Calculated properties

Task: estimate the r2SCAN+rVV10 with HSE06 band edges result for a HgCdTe2(001) [P-4m2] [zincblende (100)]/LiO(10-12) [P63/mmc] junction.
Answer: valence offset (film less substrate) 1.60 eV and conduction offset (film less substrate) -2.33 eV

Q: What does r2SCAN+rVV10 give for P63/mmc Pt2B(10-10) on Fm-3m Al(100), fit 2?
A: The work of separation is 3.30 J/m², the shortest distance across is 2.16 Å and the contact potential is 1.16 eV.